First-principles data

formula & space group & system & theory & remark & result \\
\hline
Co2AlSi2 & P-3m1 & Mg substituting for Co, 1 in 12 & DFT (r2SCAN) & - & substitution energy 2.77 eV \\
GeP (germanium monophosphide) & R$\bar{3}$m & two-dimensional structure, 1 layer & optB86b-vdW & - & ionization potential 5.92 eV \\
Co2Al5 & P63/mmc & Sn substituting for Co (12-fold site), 1 in 8 & DFT (r2SCAN) & - & lattice constant a 7.791 Å; c-axis lattice parameter 7.614 Å; mean distance between the dopant and its 12 nearest neighbours 2.784 Å; relative change in volume per atom 5.867 % \\
FrNa$_2$SbS$_4$ & I$\bar{4}$2m & (100)-oriented surface, 11.0 Å film & hybrid DFT (HSE06) & - & E$_{vac}$ − E$_{CBM}$ 3.11 eV \\
Ti$_2$Te & I4/mmm & (101)-oriented surface, 13.0 Å film & LDA+SOC & - & density of states within about 0.2 eV of the Fermi energy 1.392 states/eV per atom \\
RbTiSe$_2$ & C2/c & (001)-oriented surface, 8.3 Å film & r2SCAN+rVV10 & - & calculated VBM–CBM gap 0.47 eV \\
Mg$_2$AgGaS$_4$ & I$\bar{4}$2m & (100)-oriented surface, 8.5 Å film & SevenNet-0 (machine-learned potential) & - & specific surface energy 0.82 J/m2 \\
CrPd$_{14}$Te & P4/mmm & neutral Pd vacancy (site 3 of 5), 32-atom cell, from the pure elements & MACE-MPA-0 (machine-learned potential) & - & E$_f$ 1.32 eV \\
BaZnO$_2$ (barium zinc oxide) & Pna2$_1$ & (010)-oriented surface, 7.3 Å film & DFT (PBEsol) & - & ionization potential 4.19 eV \\
Ag$_2$CdSiTe$_4$ & I$\bar{4}$2m & (100)-oriented surface, 9.4 Å film & DFT (r2SCAN) & - & specific surface energy 0.50 J/m2 \\
ThTlAuSeS$_2$ & Cmcm & - & DFT (r2SCAN) & doubtful & m$_e$* 0.86 m₀ \\
Ca$_4$Mg & I4/m & (110)-oriented surface, 6.8 Å film & HISS & - & density of states within about 0.2 eV of the Fermi energy 0.935 states/eV per atom \\
HfZrTa$_4$ & F$\bar{4}$3m & vanadium at the Hf position, 1 in 4 & DFT (PBEsol) & - & density of states within about 0.4 eV of the Fermi energy 1.671 states/eV per atom; spin polarisation in the vicinity of the Fermi level -6.90 %; total spin moment per cell 2.724 Bohr magnetons; largest local spin magnetic moment μ$_{spin}$ 1.200 Bohr magnetons \\
SrPdMnGe$_2$ & I$\bar{4}$m2 & (100)-oriented surface, 8.5 Å film & DFT (PBEsol) & - & work function φ 3.83 eV \\
IrSn & P$\bar{3}$m1 & Cd at the Sn position, 1 in 18 & DFT (r2SCAN) & - & lattice constant a 3.984 Å; c-axis lattice parameter 5.649 Å; mean distance between the dopant and its 6 nearest neighbours 2.772 Å; relative change in volume per atom -0.021 % \\
Sr$_2$CaPd$_3$Sb$_4$ & C222 & - & hybrid DFT (HSE06) & - & density of states within about 0.4 eV of the Fermi energy 0.362 states/eV per atom \\
PdAuSn$_4$ & P4/mmm & - & DFT (r2SCAN) & - & lattice constant a 4.657 Å; c-axis lattice parameter 6.635 Å \\
NiO$_2$ (nickel(IV) oxide) & - & two-dimensional structure & HSEsol & - & E$_{vac}$ − E$_{CBM}$ 6.73 eV \\
2H-carborundum & - & Au at the Si position, 6.25% Au & DFT (PBEsol) & doubtful: the moment doesn't fit the electron count, so bands are partly filled on this k-mesh & total spin moment per cell 2.695 Bohr magnetons; largest local spin magnetic moment μ$_{spin}$ 0.388 Bohr magnetons \\
ZrSn$_2$Se$_6$ & P$\bar{3}$1m & two-dimensional structure, 1 layer & HSE06+BSE & - & ground-state direct-exciton binding energy 0.456 eV; optical gap (lowest bright exciton) 0.932 eV \\
La2MnIr3 & R-3m & neutral La-on-Mn antisite, 24-atom cell, from the pure elements & hybrid DFT (HSE06) & doubtful: it includes the strain energy of another functional's geometry & E$_f$ 1.17 eV \\
GaAl$_5$As$_6$ & P$\bar{4}$m2 & neutral antisite As on the Al sublattice (site 1 of 3), 48-atom cell & hybrid DFT (HSE06) & - & calculated largest energy gap near the Fermi level 0.405 eV; calculated energy gap between occupied and unoccupied states 0.220 eV \\
Ag$_3$Pd$_3$InSb & Imm2 & - & optB88-vdW & doubtful: it includes the strain energy of another functional's geometry & formation energy referenced to the I4/mmm phases of Ag$_6$InSb and Pd$_6$InSb -74.56 meV/atom \\
RuInPb & Imma & - & PET-OMAD-S (machine-learned potential) & - & θ$_D$^el 219.2 K \\